DFT results

Task: estimate the rev-vdW-DF2 result for cyclo[CCCH2CHCHCHCHCH]/θ-CuAl2(101), Al/Cu termination.
Answer: net Bader charge of the adsorbate -1.99 e, adsorption-induced work function change at a coverage of one adsorbate per 1.41 nm² -0.22 eV and wavenumber of the stiffest harmonic adsorbate mode 3039 cm-1

Task: estimate the rev-vdW-DF2 result for I adatom on Rh(111) precovered with 1.3 hexafluoroacetylacetonate per nm² (1.57 nm² cell, hfac: hexafluoroacetylacetonate).
Answer: net Bader charge of the adsorbate 0.06 e, adsorbate-induced work function change -0.18 eV and wavenumber of the stiffest harmonic adsorbate mode 133 cm-1

Q: What does r2SCAN+rVV10 give for BCl3 adsorbed on Ge(111), with one Cl on each top Ge atom (coverage 0.80 per nm², intact)?
A: The net Bader charge of the adsorbate is 0.01 e and the VL shift upon adsorption is 0.00 eV.

Task: estimate the rev-vdW-DF2 result for CO adsorbed on Mo(110) precovered with 6.2 I per nm² (1.12 nm² cell).
Answer: net Bader charge of the adsorbate -0.56 e, adsorbate-induced work function change 0.14 eV and wavenumber of the stiffest harmonic adsorbate mode 1813 cm-1

Q: What does r2SCAN+rVV10 give for O2 on fluorinated r-GeO2(110) with terminal and bridging F densities of 5.6 and 5.6 nm⁻² (undissociated, 0.93 molecules/nm²)?
A: The net Bader charge of the adsorbate is 0.01 e, the VL shift upon adsorption is -0.03 eV and the adsorbate spin magnetic moment from Hirshfeld partitioning (absolute value) is 1.99 Bohr magnetons.

Task: estimate the r2SCAN+rVV10 result for PH3/TiO2-terminated tetragonal SrTiO3(001) (clean) (undissociated, 0.83 molecules/nm²) (remark: the real surface's reconstruction is left out).
Answer: net Bader charge of the adsorbate 0.08 e and VL shift upon adsorption -0.48 eV

Task: estimate the rev-vdW-DF2 result for Al(CH3)2 adsorbed on Al-terminated γ-TiAl(110) precovered with 3.7 CH3CH(CH3)O per nm² (in-plane cell area 1.37 nm²) (remark: the layer rearranges into a higher form than its reference, and a lower one may exist; the search may have missed a lower arrangement of the layer).
Answer: net Bader charge of the adsorbate 0.27 e, adsorbate-induced work function change 0.27 eV and wavenumber of the stiffest harmonic adsorbate mode 3024 cm-1

Q: What does rev-vdW-DF2 give for WF6 adsorbed on Si-terminated tetragonal WSi2(112) precovered with 14.5 F per nm² (1.24 nm² cell) (remark: the surface itself rearranges; the layer rearranges into a lower form than its reference; may include a further rebuilding of the surface)?
A: The net Bader charge of the adsorbate is -0.01 e, the adsorbate-induced work function change is -0.22 eV and the wavenumber of the stiffest harmonic adsorbate mode is 730 cm-1.

Task: estimate the rev-vdW-DF2 result for Al(CH3)/Ni2Al3(10-11) (Al-terminated).
Answer: net Bader charge of the adsorbate 0.35 e, adsorption-induced work function change at a coverage of one adsorbate per 1.21 nm² 0.21 eV and wavenumber of the stiffest harmonic adsorbate mode 3022 cm-1

Task: estimate the rev-vdW-DF2 result for RuF5 adsorbed on Ru(0001) with an B precoverage of 23.6 nm⁻² (in-plane cell area 1.02 nm²) (remark: the surface itself rearranges; the layer rearranges into a higher form than its reference, and a lower one may exist; an adsorbed state may be short-lived; it may split as it lands; the layer has a lower arrangement that the search missed; the search may have missed a lower arrangement of the layer).
Answer: net Bader charge of the adsorbate -2.49 e, adsorbate-induced work function change 0.94 eV and wavenumber of the stiffest harmonic adsorbate mode 610 cm-1

Q: What does rev-vdW-DF2 give for AlBr2 adsorbed on Al-terminated D023-ZrAl3(110)?
A: The net Bader charge of the adsorbate is -0.72 e, the adsorption-induced work function change at a coverage of one adsorbate per 1.47 nm² is 0.21 eV and the wavenumber of the stiffest harmonic adsorbate mode is 346 cm-1.

Q: What does r2SCAN+rVV10 give for SiHMe3 adsorbed on fluorinated anatase TiO2(101), with 5.2 terminal F and 5.2 bridging F per nm² (undissociated, 0.86 molecules/nm²) (remark: at best metastable, as a reacted form is lower in r2SCAN+rVV10)?
A: The net Bader charge of the adsorbate is 0.05 e and the VL shift upon adsorption is -0.28 eV.

Q: What does rev-vdW-DF2 give for NH3 on Al/Co-terminated CoAl(110) in the presence of preadsorbed AlCl (6.6 × 10¹⁴ cm⁻²) (in-plane cell area 0.91 nm²)?
A: The net Bader charge of the adsorbate is 0.11 e, the adsorbate-induced work function change is -0.26 eV and the wavenumber of the stiffest harmonic adsorbate mode is 3418 cm-1.

Task: estimate the rev-vdW-DF2 result for CH3N(CH3)CH2C(CH3)O on Al/Ni-terminated NiAl(110) with 6.4 preadsorbed O atoms/nm² (in-plane cell area 0.94 nm²) (remark: the surface itself rearranges; the layer rearranges into a higher form than its reference, and a lower one may exist; the search may have missed a lower arrangement of the layer).
Answer: net Bader charge of the adsorbate -1.17 e, adsorbate-induced work function change -1.46 eV and wavenumber of the stiffest harmonic adsorbate mode 3059 cm-1

Task: estimate the rev-vdW-DF2 result for adsorbed SiCl4 on iPr-amd-precovered (1.3 nm⁻²) Co/Si-terminated CoSi(100) (1.56 nm² cell, iPr-amd: N,N'-diisopropylacetamidinate).
Answer: net Bader charge of the adsorbate -0.07 e, adsorbate-induced work function change -0.03 eV and wavenumber of the stiffest harmonic adsorbate mode 587 cm-1

Q: What does r2SCAN+rVV10 give for OH adsorbed on Si(111), with one F on each top Si atom (coverage 0.87 per nm², intact) (remark: an idealized termination; a bond of the surface opens)?
A: The net Bader charge of the adsorbate is -0.82 e, the VL shift upon adsorption is -0.44 eV and the adsorbate spin magnetic moment from Hirshfeld partitioning (absolute value) is 0.05 Bohr magnetons.

Q: What does r2SCAN+rVV10 give for CO2 on fluorinated r-SnO2(110) with terminal and bridging F densities of 4.7 and 4.7 nm⁻² (undissociated, 0.78 molecules/nm²)?
A: The net Bader charge of the adsorbate is 0.00 e and the VL shift upon adsorption is -0.03 eV.

Task: estimate the rev-vdW-DF2 result for Ru(cyclo[C(CHCH3)CHCHCHCH]) adsorbed on Ru/Si-terminated CsCl-type RuSi(110) precovered with 12.3 Si per nm² (in-plane cell area 0.97 nm²) (remark: the surface itself rearranges).
Answer: net Bader charge of the adsorbate -1.15 e, adsorbate-induced work function change -0.56 eV and wavenumber of the stiffest harmonic adsorbate mode 3145 cm-1

Q: What does rev-vdW-DF2 give for CH on η2-CuAl(001), Al/Cu termination, axes chosen so that b < c < a?
A: The net Bader charge of the adsorbate is -1.67 e, the adsorption-induced work function change at a coverage of one adsorbate per 1.23 nm² is -0.05 eV and the wavenumber of the stiffest harmonic adsorbate mode is 3011 cm-1.

Q: What does r2SCAN+rVV10 give for RuCp2 adsorbed on bare diamond(100), with symmetric dimers (2×1) (coverage 0.99 per nm², intact) (remark: partly dissociated, with a bond stretched by over 18%; at best metastable, as a reacted form is lower in r2SCAN+rVV10)?
A: The net Bader charge of the adsorbate is 0.49 e and the VL shift upon adsorption is -1.50 eV.

Task: estimate the rev-vdW-DF2 result for atomic O adsorbed on Si-terminated TaSi2(10-12) precovered with 11.8 O per nm² (1.53 nm² cell) (remark: the surface itself rearranges; the layer rearranges into a lower form than its reference; the layer has a lower arrangement that the search missed).
Answer: net Bader charge of the adsorbate -1.60 e, adsorbate-induced work function change 0.16 eV and wavenumber of the stiffest harmonic adsorbate mode 641 cm-1

Task: estimate the rev-vdW-DF2 result for CH3C(C)(CH2)NH2 adsorbed on the Pt(111) surface.
Answer: net Bader charge of the adsorbate 0.03 e, adsorption-induced work function change at a coverage of one adsorbate per 1.29 nm² -1.22 eV and wavenumber of the stiffest harmonic adsorbate mode 3396 cm-1

Task: estimate the rev-vdW-DF2 result for SiH2I adsorbed on the Si-terminated Mo3Si(110) surface precovered with 8.9 Si atoms/nm² (in-plane cell area 1.35 nm²).
Answer: net Bader charge of the adsorbate -0.32 e, adsorbate-induced work function change 0.12 eV and wavenumber of the stiffest harmonic adsorbate mode 2061 cm-1

Task: estimate the rev-vdW-DF2 result for Ru(chd)(CO)3 adsorbed on Al-terminated RuAl(100) precovered with 1.2 chd per nm² (1.61 nm² cell, chd: 1,3-cyclohexadiene).
Answer: net Bader charge of the adsorbate -1.79 e, adsorbate-induced work function change 0.11 eV and wavenumber of the stiffest harmonic adsorbate mode 3094 cm-1

Task: estimate the rev-vdW-DF2 result for SiF3 adsorbed on Si-terminated IrSi(011) (b < a < c) precovered with 10.2 F nm⁻² (in-plane cell area 1.57 nm²) (remark: the surface itself rearranges; the layer rearranges into a lower form than its reference; an adsorbed state may be short-lived; the layer has a lower arrangement that the search missed; the search may have missed a lower arrangement of the layer; may include a further rebuilding of the surface).
Answer: net Bader charge of the adsorbate 0.27 e, adsorbate-induced work function change 0.09 eV and wavenumber of the stiffest harmonic adsorbate mode 917 cm-1

Task: estimate the r2SCAN+rVV10 result for the O2/monoclinic ZrO2(001) adsorption system, bare surface (undissociated, 0.93 molecules/nm²) (remark: the surface is metastable, as it has a lower form).
Answer: net Bader charge of the adsorbate -0.03 e, VL shift upon adsorption -0.26 eV and adsorbate spin magnetic moment from Hirshfeld partitioning (absolute value) 1.92 Bohr magnetons

Q: What does r2SCAN+rVV10 give for O3 on GaAs(110) with full OH coverage of the top Ga atoms and full H coverage of the top As atoms (one per atom) (undissociated, 0.74 molecules/nm²) (remark: the surface is metastable, as it has a lower form; at best metastable, as a reacted form is lower in r2SCAN+rVV10; a bond of the surface opens)?
A: The net Bader charge of the adsorbate is -1.35 e and the VL shift upon adsorption is 0.37 eV.

Task: estimate the r2SCAN+rVV10 result for HBr on F-capped TiN(111), one full F layer on the next layer's N sites (undissociated, 1.08 molecules/nm²) (remark: an idealized termination).
Answer: net Bader charge of the adsorbate 0.01 e and work function shift upon adsorption 0.27 eV

Task: estimate the r2SCAN+rVV10 result for acetylacetone (enol) adsorbed on bare tetragonal W2N(001), of the β-Mo2N type (coverage 0.68 per nm², intact) (remark: the surface is metastable, as it has a lower form).
Answer: net Bader charge of the adsorbate -1.35 e and work function shift upon adsorption -0.19 eV

Task: estimate the rev-vdW-DF2 result for Hf(MeCp)2(CH3) adsorbed on Si-terminated HfSi(210) (axes b < c < a).
Answer: net Bader charge of the adsorbate -0.08 e, adsorption-induced work function change at a coverage of one adsorbate per 2.14 nm² -0.71 eV and wavenumber of the stiffest harmonic adsorbate mode 3183 cm-1

Q: What does r2SCAN+rVV10 give for pyridine adsorbed on 4H-SiC(000-1), with one H on each top C atom (undissociated, 1.02 molecules/nm²)?
A: The net Bader charge of the adsorbate is 0.00 e and the VL shift upon adsorption is -0.07 eV.